First-principles data

RbPbIrH6 (P3m1) by hybrid DFT (HSE06) => theoretical bandgap 2.83 eV
HfTi3P4 (Pm-3m), fixed HfZr3P4 cell by DFT (PBEsol) => theoretical bandgap 0.00 eV
BaPd2Sn2 (C2/m), uniaxially strained by +2.4% along [100] by optB88-vdW => theoretical bandgap 0.00 eV
NaZnP (P6_3/mmc) by hybrid DFT (HSE06) => theoretical bandgap 2.00 eV